First-principles data

La4AsTe7 (P-4m2, tetragonal), point defect As_i×, pure-element reservoirs, 24-atom supercell by r2SCAN+SOC (remark: doubtful: it includes the strain energy of another functional's geometry) → energy of formation 3.3 eV
In5GaP3As3 (Cm, monoclinic), point defect Ga_P× (site 1 of 3), pure-element reservoirs, 36-atom supercell by PET-OMAD-S (machine-learned potential) → energy of formation 2.0 eV
NiAl6 (R-3, rhombohedral), point defect Ni_Al×, in the nickel-rich limit, using a cell of 63 atoms by MACE-MPA-0 (machine-learned potential) → energy of formation -1.3 eV
In3Ga5P5As3 (Pmm2), neutral As vacancy (next to 2 Ga and 2 In), 32-atom cell, from the pure elements by MACE-MPA-0 (machine-learned potential) → energy of formation 1.9 eV
V3Sn (P4/mmm), neutral V vacancy (site 1 of 2), 32-atom cell, V-rich by HSE06 (remark: doubtful: it includes the strain energy of another functional's geometry) → energy of formation 2.5 eV
LiAgBi2Se4 (P2/m, monoclinic), point defect Vac_Bi× (site 2 of 2), pure-element reservoirs, 32-atom supercell by MACE-MPA-0+D3(BJ) (machine-learned potential) → energy of formation 2.4 eV
Au2Ag7InSn2 (Amm2, orthorhombic), point defect Vac_Ag× (next to 8 Ag and 4 Au), pure-element reservoirs, 36-atom supercell by r2SCAN → energy of formation 0.9 eV
HfPd2Ag (P4/mmm, tetragonal), point defect H_i×, pure-element reservoirs, 32-atom supercell by r2SCAN+D3(BJ)-ATM+SOC (remark: doubtful: it includes the strain energy of another functional's geometry) → energy of formation 0.3 eV
InGa6AlSb8 (P1), neutral Sb vacancy (site 7 of 8), 32-atom cell, from the pure elements by r2SCAN → energy of formation 3.3 eV
Ca2Co4Ge3P (P4mm), neutral Co vacancy (next to 4 Ge), 40-atom cell, from the pure elements by PBEsol → energy of formation 1.1 eV
Au3Zn13 (Amm2, orthorhombic), point defect Vac_Zn× (site 1 of 7), in the zinc-rich limit, using a cell of 32 atoms by PET-MAD-S 1.6 (machine-learned potential) → energy of formation 0.3 eV
KSO4 (P-1, triclinic), point defect Vac_O× (site 3 of 4), pure-element reservoirs, 24-atom supercell by r2SCAN → energy of formation 2.5 eV
Fe2Pt (Pnma, orthorhombic), point defect B_i×, in the iron-rich limit, using a cell of 24 atoms by r2SCAN → energy of formation 0.9 eV
MgHfO3 (R-3, rhombohedral), point defect Hf_Mg×, pure-element reservoirs, 40-atom supercell by r2SCAN → energy of formation 2.5 eV
Ta2W2S3Se5 (Pm, monoclinic), point defect Vac_W× (next to 1 S and 5 Se), pure-element reservoirs, 24-atom supercell by MACE-MPA-0 (machine-learned potential) (remark: doubtful: it includes the strain energy of another functional's geometry) → energy of formation 3.4 eV
In2Al2AsSb3 (P3m1), neutral Al vacancy (next to 1 As and 3 Sb), 32-atom cell, from the pure elements by r2SCAN (remark: doubtful) → energy of formation 2.9 eV